Relaxed structures from a DFT study of these cases:
- interstitial Cl in Ti2CN (I41/amd)
- a neutral C vacancy in Ti2CN (I41/amd); reconstructed, with one N atom moved from its own site to a site of C
- Cl trapped at a vacancy of C in Ti2CN (I41/amd)
- a neutral N vacancy in Ti2CN (I41/amd)
- Cl trapped at a vacancy of N in Ti2CN (I41/amd)
- a neutral Ti vacancy in Ti2CN (I41/amd)
- Cl trapped at a vacancy of Ti in Ti2CN (I41/amd)
- Cl migration by the interstitial mechanism in Ti2CN (I41/amd); at rest Cl takes a site of C and pushes that atom out

They can include metastable forms, forms that only their symmetry keeps from distorting, and reference structures, such as a clean host or a free molecule. Many lattices were held, and may come from another functional. Learned potentials proposed many of the starting structures, and made any amorphous part.

A supercell (32 C, 1 Cl, 32 N and 64 Ti atoms), relaxed in r2SCAN:
129
Lattice="-8.5547 -8.5547 0 8.5547 -8.5547 0 0 8.5547 8.5935" pbc="T T T"
C 4.269 -12.832 0.002
Ti -4.244 -10.707 0.03
N -2.144 -10.694 0.002
Ti -0.042 -10.691 0.025
Ti 4.31 -10.684 0.03
N 6.417 -10.686 0.003
C -4.293 -8.556 0.001
C -0.002 -8.565 0.02
C 4.28 -8.555 0.002
Ti -4.064 -6.411 0.032
N -2.108 -6.417 0.025
N 2.14 -6.418 0.023
Ti 4.284 -6.415 0.026
C -0.002 -4.267 0.021
C 4.271 -4.278 0.002
Ti -0.043 -2.161 0.031
Ti -0.01 -6.411 0.051
C -0.035 -14.985 1.482
Ti 0.001 -12.829 2.08
Ti -4.296 -8.554 2.122
Ti -0.002 -8.562 2.133
N 2.141 -8.559 2.146
Ti 4.285 -8.558 2.128
C 0.006 -6.418 2.149
Ti 2.135 -6.417 2.149
C 4.286 -6.417 2.147
Ti -4.293 -4.279 2.124
Ti -0.004 -4.27 2.133
N 2.141 -4.276 2.147
Ti 4.285 -4.275 2.13
N 6.431 -4.294 2.147
C -0.004 -2.122 2.145
N -2.116 0.016 2.141
Ti 0.008 -0.009 2.094
N 2.118 0.021 2.147
Ti -2.141 -10.701 2.191
C -0.005 -10.707 2.151
Ti 2.137 -10.686 2.192
N -2.141 -8.563 2.153
C -4.292 -6.417 2.159
Ti -2.128 -6.418 2.192
Ti 6.418 -6.417 2.198
N -6.433 -4.302 2.152
N -2.141 -4.269 2.153
C -4.277 -2.135 2.15
Ti -2.14 -2.128 2.188
Ti 2.137 -2.148 2.192
C 4.277 -2.143 2.152
Ti -6.399 -6.416 2.43
C 0.013 2.147 2.755
Ti -0.02 -6.414 4.233
C 2.151 -6.417 4.237
Ti 4.314 -6.417 4.247
Ti -0.007 -10.717 4.271
Ti -2.145 -8.577 4.302
N -0.004 -8.571 4.285
Ti 2.145 -8.585 4.285
Ti -4.259 -6.416 4.301
C -2.146 -6.417 4.271
N -4.279 -4.269 4.302
Ti -2.145 -4.257 4.3
N -0.004 -4.264 4.274
N 4.288 -4.277 4.287
Ti 6.424 -4.269 4.35
Ti 2.144 -4.248 4.285
C -6.417 -2.144 4.291
Ti -4.273 -2.138 4.265
C -2.14 -2.131 4.293
Ti -0.007 -2.119 4.271
C 2.138 -2.135 4.292
Ti 4.281 -2.14 4.267
C 6.416 -2.146 4.294
N -4.266 -0.001 4.285
Ti -2.132 -0.007 4.348
N 4.277 -0.009 4.303
Ti -6.422 -4.251 4.371
N 0.001 -0.026 4.361
Ti 2.135 -0.027 4.371
C -2.158 2.138 4.365
C 2.168 2.138 4.418
N 0 4.305 4.376
Ti 0.008 2.14 4.598
Ti 2.154 -6.416 6.208
Ti -2.22 -6.417 6.329
N 0.014 -6.423 6.296
C -2.147 -8.564 6.425
Ti 0.005 -8.594 6.423
C 2.137 -8.565 6.427
N 4.27 -6.416 6.443
C -2.155 -4.266 6.417
C 2.14 -4.269 6.425
Ti -0.001 -4.237 6.422
Ti -6.405 -2.153 6.396
N -4.276 -2.142 6.437
Ti -2.152 -2.137 6.403
N -0.006 -2.128 6.438
Ti 2.15 -2.127 6.396
N 4.279 -2.137 6.438
Ti 6.403 -2.141 6.406
Ti -2.15 2.139 6.443
N 4.267 2.138 6.444
N -0.005 6.414 6.447
Ti -4.28 -4.253 6.465
Ti 4.273 -4.274 6.471
Ti -4.283 -0.006 6.471
C -2.14 -0.005 6.462
Ti -0.003 -0.037 6.518
C 2.14 -0.002 6.473
Ti 4.275 -0.025 6.466
Ti 2.179 2.138 6.492
C -2.141 4.282 6.463
Ti -0.004 4.313 6.519
C 2.14 4.277 6.473
N -0.002 2.137 6.592
Ti -0.331 -6.385 8.255
N 0 -8.594 8.504
C -0.013 -4.254 8.516
Ti -2.175 -4.223 8.54
Ti 2.14 -4.047 8.534
Ti -6.409 -0.243 8.528
Ti 6.382 -0.047 8.535
N 6.311 2.14 8.525
Cl 2.113 -6.427 8.586
N 2.135 -2.097 8.59
Ti -2.137 -0.044 8.588
Ti 2.147 -0.018 8.588
Ti -2.136 4.321 8.589
Ti 2.144 4.291 8.588
N 2.132 6.37 8.589

A supercell (32 C, 1 Cl, 32 N and 64 Ti atoms), relaxed in r2SCAN:
129
Lattice="-8.5547 -8.5547 0 8.5547 -8.5547 0 0 8.5547 8.5935" pbc="T T T"
Ti -4.281 -10.676 0.013
Ti 4.267 -10.678 0.046
Ti -4.288 -6.43 0.046
N -2.147 -6.436 0.05
N 2.14 -6.42 0.008
Ti 4.274 -6.433 0.013
Ti 2.169 -4.277 0.013
N -2.147 -2.118 0.049
N 2.14 -2.134 0.008
Ti -0.004 -6.431 0.061
C -4.317 -4.277 0.052
C 0.008 -4.277 0.104
Ti -0.004 -2.124 0.061
Ti -2.187 -4.277 0.173
Ti 0.022 -12.832 1.897
C 0.002 -14.985 2.128
N -2.131 -12.832 2.054
N 2.147 -12.832 2.131
C -4.289 -10.687 2.131
Ti -2.139 -10.651 2.134
C 0.002 -10.678 2.128
Ti -4.288 -8.555 2.111
Ti 4.267 -8.553 2.111
N 6.41 -8.564 2.142
N -2.144 -8.545 2.142
Ti 0.009 -8.537 2.099
N 2.14 -8.548 2.145
Ti 6.415 -6.458 2.134
C 4.266 -6.422 2.131
Ti -4.288 -4.277 2.135
Ti 4.21 -4.277 2.059
Ti 0.009 -0.016 2.099
N 2.14 -0.006 2.145
Ti 2.141 -10.681 2.174
Ti -6.414 -6.428 2.174
C -4.279 -6.421 2.16
Ti -2.146 -6.441 2.198
C -0.001 -6.412 2.164
Ti 2.141 -6.431 2.174
N -2.13 -4.277 2.225
Ti 0.014 -4.277 2.178
N 2.131 -4.277 2.152
C -4.279 -2.132 2.16
Ti -2.146 -2.113 2.198
C -0.001 -2.142 2.164
Ti 2.141 -2.123 2.174
Ti 6.123 -4.277 4.016
Cl 0.091 -12.832 4.2
C -2.147 -10.672 4.238
Ti -0.001 -10.46 4.244
C 6.408 -6.436 4.239
Ti -0.001 1.906 4.245
Ti -2.179 -8.545 4.318
N -0.001 -8.509 4.291
Ti 2.173 -8.54 4.325
N 4.275 -8.55 4.299
Ti -4.259 -6.465 4.285
Ti 4.26 -6.454 4.263
C -6.412 -6.419 4.296
C -2.134 -6.421 4.307
Ti -0.001 -6.433 4.285
C 2.135 -6.414 4.3
Ti -6.158 -4.277 4.323
N -4.216 -4.277 4.317
Ti -2.132 -4.277 4.335
N 0.003 -4.277 4.305
Ti 2.133 -4.277 4.324
N 4.22 -4.277 4.295
C -6.412 -2.135 4.296
Ti -4.259 -2.089 4.285
C -2.134 -2.133 4.307
Ti -0.001 -2.121 4.285
C 2.134 -2.14 4.3
Ti 4.26 -2.1 4.263
Ti -2.18 -0.01 4.318
N -0.001 -0.045 4.291
Ti 2.173 -0.014 4.325
N 4.275 -0.004 4.299
N 6.91 -4.276 5.743
Ti -2.144 -6.424 6.428
N -0.002 -6.421 6.442
Ti 2.137 -6.429 6.426
C -2.135 -4.277 6.441
Ti -0.006 -4.277 6.442
Ti 6.422 -2.161 6.395
Ti -6.417 -2.14 6.416
Ti -2.144 -2.13 6.429
N -0.002 -2.133 6.442
Ti 2.136 -2.125 6.426
C -6.415 0.001 6.448
C -2.143 0.025 6.45
C 2.14 0 6.448
C 6.412 -0.025 6.45
Ti 2.138 2.14 6.416
Ti -2.133 2.161 6.395
Ti -0.001 -8.548 6.49
N 4.269 -6.406 6.451
C -6.4 -4.277 6.45
Ti -4.248 -4.277 6.494
C 2.119 -4.277 6.452
Ti 4.175 -4.277 6.549
N -4.27 -2.131 6.452
N 4.269 -2.148 6.451
Ti -4.277 0.014 6.483
Ti -0.001 -0.006 6.49
Ti 4.278 -0.013 6.482
N 0.006 2.147 6.45
N 4.285 2.131 6.452
N 0.006 6.408 6.45
Ti 0.05 4.277 6.7
C -2.293 4.277 6.863
Ti -2.151 -4.277 8.54
C -0.006 -4.277 8.522
N -2.141 -6.429 8.573
Ti 0.003 -6.449 8.584
C -4.281 -4.277 8.58
Ti 2.136 -4.277 8.57
N -2.141 -2.125 8.573
Ti 0.003 -2.105 8.584
N 2.136 -2.13 8.588
Ti -6.413 -0.008 8.565
C -4.279 0.004 8.591
Ti -2.145 0.02 8.567
C -0.002 0.01 8.589
Ti 2.141 0.009 8.565
C 4.276 -0.004 8.591
Ti 6.41 -0.02 8.567
N -6.419 2.13 8.588
C -0.002 8.546 8.589

A supercell (32 C, 1 Cl, 32 N and 64 Ti atoms), relaxed in r2SCAN:
129
Lattice="-8.5547 -8.5547 0 8.5547 -8.5547 0 0 8.5547 8.5935" pbc="T T T"
Ti 0.005 -14.735 0.012
C 0.007 -12.775 0.008
Ti -4.236 -10.729 0.018
N -2.129 -10.695 0.003
Ti -0.008 -10.689 0.028
Ti 4.27 -10.698 0.02
N 6.426 -10.675 0.004
C 0.005 -8.555 0.014
N -2.12 -6.416 0.007
Ti -0.002 -6.414 0.024
Ti 4.266 -6.397 0.018
N 6.449 -6.426 0.025
C 0.005 -4.316 0.02
Ti 0 -2.346 0.042
Cl 0.015 0.015 0.048
Ti -6.218 -6.281 1.896
N -6.318 -8.648 2.02
Ti -0.019 -12.782 2.148
N 2.169 -12.813 2.125
C -4.262 -10.706 2.141
C 4.284 -10.682 2.147
Ti -4.251 -8.573 2.126
N -2.123 -8.557 2.148
Ti 0.012 -8.559 2.143
N 2.144 -8.55 2.138
C -4.211 -6.402 2.118
C 4.287 -6.418 2.148
N 2.15 -4.292 2.147
Ti 4.289 -4.28 2.123
Ti -4.225 -4.243 2.11
Ti -2.134 -10.697 2.178
C 0.005 -10.682 2.152
Ti 2.146 -10.7 2.171
Ti 4.248 -8.557 2.152
C -8.427 -6.403 2.247
Ti -2.122 -6.416 2.174
C 0.014 -6.423 2.158
Ti 2.15 -6.411 2.166
Ti 6.418 -6.434 2.192
N -2.126 -4.276 2.153
Ti 0.001 -4.298 2.155
N 6.423 -4.275 2.159
Ti -2.131 -2.125 2.18
C 0.01 -2.146 2.161
Ti 2.149 -2.15 2.152
N -2.1 0.005 2.159
Ti 0.052 -0.015 2.471
C 1.088 1.626 3.239
C -6.526 -6.398 4.199
Ti -4.266 -6.402 4.249
Ti -0.005 -10.728 4.267
C 2.137 -10.692 4.288
N -4.294 -8.55 4.281
Ti -2.175 -8.557 4.297
Ti 2.171 -8.564 4.291
N 4.268 -8.558 4.292
N -0.005 -8.549 4.269
C -2.149 -6.417 4.292
Ti -0.007 -6.375 4.267
C 2.131 -6.416 4.282
Ti 4.267 -6.398 4.271
C 6.354 -6.404 4.325
N -4.282 -4.282 4.289
Ti -2.164 -4.283 4.325
N -0.003 -4.295 4.302
Ti 2.162 -4.285 4.318
N 4.264 -4.273 4.294
N 8.531 -4.254 4.321
Ti -6.385 -4.236 4.335
Ti 6.358 -4.245 4.335
Ti -4.278 -2.164 4.272
C -2.153 -2.155 4.306
Ti -0.015 -2.207 4.313
C 2.138 -2.143 4.293
Ti 4.272 -2.146 4.261
C 6.406 -2.128 4.297
Ti 2.124 -0.024 4.295
N -0.102 -0.113 4.443
Ti -2.186 -0.024 4.356
Ti -0.196 2.293 4.537
Ti 0.003 -8.564 6.219
C 2.138 -8.558 6.428
Ti -2.139 -6.424 6.431
Ti 2.139 -6.42 6.423
N 4.272 -6.41 6.432
C -2.145 -4.282 6.449
C 2.14 -4.265 6.429
N -4.272 -2.15 6.437
Ti -2.158 -2.156 6.427
Ti -6.412 -2.137 6.423
Ti 2.144 -2.136 6.414
N 4.266 -2.128 6.434
Ti 6.407 -2.118 6.427
Ti -4.265 -0.017 6.426
C 2.124 0.002 6.433
Ti 4.25 0.007 6.421
C 6.411 0.007 6.45
Ti 2.139 2.14 6.439
N 4.248 2.136 6.416
C 2.137 4.271 6.439
N -0.002 -10.666 6.462
N 0 -6.429 6.465
Ti -4.279 -4.286 6.463
Ti -0.005 -4.257 6.451
Ti 4.273 -4.252 6.459
C 6.404 -4.263 6.457
N -0.008 -2.144 6.457
C -2.15 -0.01 6.467
Ti -0.014 -0.034 6.475
Ti -2.195 2.147 6.458
N -0.027 2.147 6.519
Ti -0.01 4.316 6.487
N 2.159 -6.41 8.513
Ti 2.172 -4.202 8.529
Ti -6.173 -0.044 8.534
C -4.27 -4.287 8.589
Ti -2.155 -4.261 8.569
C 4.291 -4.26 8.577
N -6.409 -2.146 8.581
N 2.14 -2.12 8.584
C -4.214 -0.008 8.57
Ti -2.123 -0.014 8.572
Ti 2.134 -0.006 8.565
C 4.239 0.007 8.583
Ti 6.205 -0.001 8.563
N 2.139 2.133 8.581
Ti -4.199 2.164 8.575
Ti -2.151 4.282 8.57
Ti 2.166 4.26 8.564

A supercell (32 C, 1 Cl, 32 N and 64 Ti atoms), relaxed in r2SCAN:
129
Lattice="-8.5547 -8.5547 0 8.5547 -8.5547 0 0 8.5547 8.5935" pbc="T T T"
Ti -0.012 -14.971 0.023
Ti -2.133 -12.831 0.01
Ti -4.33 -10.689 0.025
N 2.152 -10.693 0.006
Ti 4.274 -10.689 0.034
Ti 2.158 -8.555 0.004
C 4.282 -8.553 0.003
Ti -6.431 -8.519 0.008
C -4.287 -8.536 0.015
Ti -2.14 -8.5 0.02
C 0.016 -8.545 0.013
C 8.541 -8.545 0.004
Ti -4.288 -6.414 0.023
Ti 0.027 -6.406 0.017
Ti 4.276 -6.395 0.003
Ti -2.153 -4.282 0.008
N -2.15 -2.135 0.016
Ti 0 -2.139 0.027
N 2.121 -2.144 -0.001
N -2.118 -10.661 0.075
Ti 0.056 -10.678 0.062
Ti 2.138 -4.282 0.235
N -2.143 -12.831 2.138
Ti -0.047 -12.84 2.102
N 2.126 -12.84 2.092
Ti -4.275 -8.56 2.126
Ti 0.004 -8.557 2.125
Ti 4.3 -8.57 2.143
Ti -6.433 -6.472 2.136
Ti -2.14 -6.481 2.131
C -4.285 -6.433 2.127
C 0.013 -6.431 2.137
C 4.284 -6.422 2.144
C 8.538 -6.425 2.139
Ti -4.269 -4.287 2.107
N -2.128 -4.307 2.074
Ti 0.013 -4.29 2.109
Ti 4.312 -4.277 2.143
Ti -0.028 -0.004 2.127
N 2.129 -0.007 2.146
Ti -2.14 -10.67 2.163
C 0.001 -10.693 2.158
Ti 2.142 -10.651 2.153
N -2.136 -8.569 2.156
N 2.15 -8.56 2.151
Ti 2.157 -6.471 2.178
Ti 6.409 -6.448 2.162
N 2.153 -4.279 2.182
C -4.272 -2.148 2.163
Ti -2.144 -2.128 2.158
C -0.008 -2.14 2.158
Ti 2.135 -2.091 2.183
C 4.275 -2.137 2.159
N -2.145 -0.02 2.172
Ti -6.469 -4.302 4.029
Ti -1.986 -4.477 4.051
N -4.419 -4.365 4.203
Ti -0.013 -10.691 4.271
Ti -2.144 -8.563 4.314
N -0.002 -8.562 4.292
Ti 2.147 -8.545 4.289
C -2.131 -6.479 4.269
Ti 0.034 -6.469 4.251
Ti -4.31 -6.416 4.256
C 2.15 -6.418 4.293
Ti 4.275 -6.422 4.268
N 0.024 -4.304 4.273
Ti 2.139 -4.285 4.297
N 4.279 -4.284 4.29
Ti 6.392 -4.287 4.285
N 8.54 -4.284 4.3
Ti -4.31 -2.209 4.325
C -6.427 -2.145 4.304
Ti 0.042 -2.12 4.259
C 2.144 -2.148 4.301
Ti 4.271 -2.138 4.273
C 6.406 -2.148 4.305
N -4.271 -0.013 4.306
Ti -2.148 -0.001 4.342
N -0.01 -0.015 4.299
Ti 2.137 -0.016 4.285
N 4.273 -0.015 4.29
C -2.149 2.126 4.295
Ti -0.008 2.129 4.267
C 2.121 2.125 4.286
C -2.116 -2.247 4.406
C -2.616 -3.205 5.369
C -2.051 -4.169 6.341
C -2.146 -8.547 6.444
C 2.125 -8.493 6.445
N -4.285 -6.39 6.426
Ti -2.132 -6.431 6.398
N -0.001 -6.404 6.439
Ti 2.144 -6.412 6.416
N 4.269 -6.402 6.442
Cl -6.42 -4.27 6.434
C 2.143 -4.272 6.442
C 6.364 -4.265 6.437
Ti -4.078 -4.187 6.409
Ti 2.142 -2.132 6.422
Ti 6.391 -2.107 6.427
N 8.536 -2.14 6.449
Ti -6.464 -1.896 6.427
C 2.152 -0.042 6.443
Ti 2.146 1.928 6.398
Ti -2.167 2.128 6.418
N 0.006 2.157 6.442
Ti -0.032 -8.519 6.478
Ti 0.055 -4.296 6.486
Ti 4.264 -4.269 6.463
N -4.409 -2.052 6.54
N 0.025 -2.121 6.476
N 4.277 -2.136 6.452
Ti -4.275 0.019 6.486
Ti 0.013 0.032 6.49
Ti 4.292 -0.019 6.47
C -2.129 0.063 6.474
Ti -0.226 4.273 6.481
Ti -1.986 -1.939 6.693
N -2.142 -6.397 8.569
N 2.131 -6.41 8.586
C -4.277 -4.262 8.575
C 0.003 -4.275 8.584
Ti 2.142 -4.288 8.584
C 4.268 -4.275 8.581
Ti 6.407 0.012 8.583
N -2.144 2.149 8.588
N 2.148 2.159 8.576
C 0 4.28 8.578

A supercell (31 C, 1 Cl, 32 N and 64 Ti atoms), relaxed in r2SCAN:
128
Lattice="-8.5547 -8.5547 0 8.5547 -8.5547 0 0 8.5547 8.5935" pbc="T T T"
Ti 0.037 -14.945 0.032
C -4.274 -12.828 0
C -0.004 -12.834 0.001
N -6.367 -10.69 0.01
Ti -4.277 -10.696 0.023
N -2.139 -10.693 0.001
Ti 0.001 -10.7 0.025
N 2.091 -10.693 0.009
Ti 4.038 -10.7 0.03
C -4.281 -8.558 -0.001
C -0.003 -8.557 0
C 4.284 -8.555 -0.001
N -6.423 -6.423 0
Ti -4.317 -6.429 0.023
Ti 0.036 -6.426 0.025
N 2.137 -6.418 0
Ti 4.235 -6.398 0.023
C -4.277 -4.276 0
C 0 -4.27 0.001
Ti 0.249 -2.162 0.039
Cl -2.129 -2.127 0.001
N -2.139 -12.83 2.146
Ti 0.003 -12.836 2.128
C -4.273 -10.693 2.146
C -0.005 -10.693 2.147
Ti -4.281 -8.551 2.127
N -2.139 -8.556 2.144
Ti 0.002 -8.552 2.126
Ti 4.28 -8.557 2.122
Ti -4.277 -4.275 2.124
Ti 0 -4.274 2.125
Ti 4.273 -4.282 2.128
N -2.133 -0.008 2.141
Ti -0.005 -0.007 2.12
N 2.135 0.002 2.147
C 0 2.135 2.147
Ti -2.139 -10.694 2.152
Ti 2.12 -10.694 2.202
C 4.267 -10.694 2.152
N 2.132 -8.552 2.155
Ti -6.418 -6.418 2.188
C -4.281 -6.42 2.15
Ti -2.14 -6.433 2.194
C 0.001 -6.421 2.152
Ti 2.138 -6.417 2.19
C 4.274 -6.413 2.151
Ti 6.415 -6.398 2.194
N -6.423 -4.282 2.155
N -2.14 -4.271 2.15
N 2.145 -4.282 2.157
C 0.011 -2.137 2.15
Ti 2.156 -2.139 2.202
Ti -2.139 -2.142 2.37
C -2.14 -10.694 4.247
Ti 0.014 -10.697 4.257
N -4.282 -8.552 4.288
N 0.002 -8.552 4.303
Ti -2.139 -8.532 4.298
Ti 2.136 -8.547 4.322
Ti -4.285 -6.415 4.273
C -2.139 -6.415 4.293
Ti 0.005 -6.413 4.272
C 2.137 -6.417 4.298
Ti 4.271 -6.418 4.274
N -8.553 -4.281 4.291
Ti -6.419 -4.285 4.321
N -4.282 -4.281 4.302
Ti -2.139 -4.298 4.338
N 0.002 -4.283 4.305
Ti 2.138 -4.287 4.322
N 4.274 -4.281 4.29
Ti 6.416 -4.301 4.296
C -6.419 -2.139 4.301
Ti -4.298 -2.139 4.298
C -2.14 -2.139 4.347
Ti 0.019 -2.14 4.296
C 2.14 -2.139 4.3
Ti 4.261 -2.139 4.258
N -4.281 0.002 4.302
Ti -2.141 0.019 4.337
N 0.002 0.003 4.291
Ti 2.139 0.008 4.322
C -2.139 2.136 4.293
Ti 0.005 2.137 4.271
C 2.137 2.137 4.296
Ti 6.415 -2.14 6.226
C -2.138 -8.547 6.446
N -4.283 -6.409 6.438
Ti -2.139 -6.401 6.393
N 0.001 -6.419 6.448
Ti 2.135 -6.417 6.407
N 4.272 -6.422 6.439
C -2.139 -4.271 6.45
C 2.134 -4.28 6.445
Ti -6.397 -2.14 6.399
N -4.277 -2.139 6.447
Ti -2.139 -2.14 6.441
N -0.002 -2.139 6.448
Ti 2.117 -2.14 6.4
N 4.279 -2.139 6.441
N 8.552 -2.133 6.45
C -6.42 0.001 6.448
C -2.139 -0.005 6.449
C 2.134 0.001 6.443
Ti -2.138 2.126 6.394
N 0.002 2.132 6.44
Ti 2.136 2.139 6.404
C -2.139 4.271 6.445
C 2.141 4.274 6.444
Ti -0.007 -8.561 6.476
Ti -4.279 -4.284 6.466
Ti 0.001 -4.284 6.469
Ti 4.278 -4.276 6.471
Ti -4.279 0.007 6.465
Ti 0 0.005 6.469
Ti 4.279 -0.001 6.469
Ti -0.002 4.281 6.473
N -2.137 -6.363 8.586
Ti -2.141 -4.284 8.569
Ti 2.121 -4.319 8.57
Ti -6.388 0.04 8.561
Ti -2.144 0.009 8.568
Ti 2.123 0.039 8.569
Ti 6.394 0.252 8.555
N -2.139 2.089 8.586
Ti -2.146 4.04 8.564
Ti 2.16 4.234 8.57
N -0.009 8.546 8.593

A supercell (31 C, 1 Cl, 32 N and 64 Ti atoms), relaxed in r2SCAN:
128
Lattice="-8.5547 -8.5547 0 8.5547 -8.5547 0 0 8.5547 8.5935" pbc="T T T"
Ti -0.004 -14.958 0.041
Ti -4.278 -10.7 0.021
N -2.139 -10.692 0.003
Ti 0.003 -10.702 0.024
Ti 4.277 -10.693 0.027
N 6.422 -10.68 0
C -4.28 -8.555 0.001
C -0.004 -8.555 0.002
Ti -4.278 -6.411 0.021
N -2.139 -6.419 0.003
Ti 0.003 -6.408 0.024
Ti 4.277 -6.417 0.027
N 6.422 -6.431 0
Ti -0.004 -2.152 0.041
Ti 0.038 -12.818 2.128
C -4.274 -10.69 2.148
C -0.003 -10.69 2.149
N -6.368 -8.555 2.136
Ti -4.278 -8.555 2.126
N -2.138 -8.555 2.146
Ti 0 -8.555 2.126
N 2.09 -8.555 2.139
Ti 4.036 -8.555 2.123
Cl 6.422 -8.556 2.139
C -4.274 -6.42 2.148
C -0.003 -6.421 2.149
C 4.277 -6.418 2.148
N -6.416 -4.278 2.149
Ti -4.316 -4.294 2.125
Ti 0.038 -4.292 2.128
N 2.139 -4.278 2.149
Ti 4.239 -4.262 2.125
C -4.277 -2.138 2.148
C -0.001 -2.134 2.147
Ti 0.251 -0.001 2.122
C -0.001 2.133 2.147
N -2.139 -12.781 2.156
Ti -2.139 -10.701 2.173
Ti 2.12 -10.736 2.173
Ti -6.396 -6.373 2.172
Ti -2.139 -6.41 2.173
Ti 2.12 -6.375 2.173
Ti 6.414 -6.174 2.179
N -2.139 -4.33 2.157
Ti -2.141 -2.382 2.179
Ti 2.159 -2.182 2.172
C -2.139 -10.688 4.293
Ti 0.002 -10.704 4.272
N -4.276 -8.555 4.294
Ti -2.138 -8.555 4.301
N -0.001 -8.555 4.307
Ti 2.117 -8.555 4.344
C -6.412 -6.415 4.299
Ti -4.279 -6.409 4.275
C -2.139 -6.422 4.293
Ti 0.002 -6.407 4.272
C 2.135 -6.415 4.299
Ti 4.279 -6.417 4.269
C 6.416 -6.41 4.297
Ti -6.417 -4.277 4.337
N -4.281 -4.283 4.302
Ti -2.138 -4.292 4.348
N 0.003 -4.285 4.304
Ti 2.138 -4.278 4.337
N 4.274 -4.272 4.302
Ti 6.417 -4.263 4.348
C -6.42 -2.141 4.299
Ti -4.275 -2.139 4.269
C -2.139 -2.146 4.297
Ti -0.001 -2.137 4.266
C 2.142 -2.141 4.298
Ti 4.276 -2.147 4.275
N -4.275 -0.001 4.299
N 0.002 0 4.287
Ti 2.161 0 4.344
Ti -0.001 2.136 4.267
N 0.003 4.283 4.304
Ti -2.142 -0.001 4.513
C -2.136 -8.555 6.394
Ti 0.019 -8.555 6.442
C 2.136 -8.555 6.445
N -4.282 -6.413 6.438
Ti -2.137 -6.396 6.405
N 0.003 -6.422 6.447
Ti 2.138 -6.408 6.421
C -2.138 -4.279 6.449
C 2.138 -4.278 6.446
Ti -2.138 -2.163 6.444
Ti 6.418 -2.159 6.405
N -8.552 -2.134 6.447
Ti -6.417 -2.148 6.421
Ti 2.137 -2.15 6.421
N 4.273 -2.143 6.438
C 2.136 -0.001 6.442
Ti 4.258 -0.001 6.441
Ti 2.137 2.148 6.421
Ti -2.138 2.162 6.444
C -2.138 4.278 6.449
C 2.138 4.277 6.446
Ti -4.284 -4.279 6.468
Ti 0.006 -4.28 6.47
Ti 4.271 -4.277 6.468
N -4.28 -2.142 6.452
N 0.002 -2.141 6.452
Ti -4.294 0 6.482
C -2.138 -0.001 6.492
Ti 0.014 -0.001 6.484
N -4.28 2.141 6.452
N 0.003 2.14 6.452
Ti 0.006 4.279 6.47
Ti 6.4 -0.001 8.361
Ti -2.141 -4.258 8.548
Ti -6.389 0 8.533
Ti 2.123 -0.001 8.541
Ti -2.141 4.257 8.548
N 2.136 -6.422 8.588
C -4.28 -4.275 8.591
C 0.001 -4.281 8.592
Ti 2.14 -4.276 8.553
N -6.419 -2.134 8.588
N 2.133 -2.142 8.587
N -8.546 -0.001 8.591
Ti -2.142 -0.001 8.588
C 4.275 0 8.588
N 2.133 2.141 8.587
C -4.28 4.274 8.591
C 0.001 4.28 8.592
Ti 2.14 4.275 8.553
